Calculated properties

We ran r²SCAN ΔSCF on r²SCAN+rVV10 geometries on a surface Zn atom (bonded to 4 O; 1.3 Å below the adsorbate-free surface's top heavy atom; one of 2 alike) beside intact adsorbed CO2 on hydroxylated wurtzite ZnO(0001), with 5.6 bridging OH per nm² (coverage 0.92 per nm²) (remark: the slab has an unscreened polarization field; the slab's own field lowers the top's lines by roughly 0.2 eV against the substrate's; a bond of the surface opens) and found that its XPS chemical shift of Zn 2p3/2 from the substrate component is 0.44 eV and its initial-state term of ΔE_B(Zn 2p3/2) relative to the substrate line is 0.24 eV.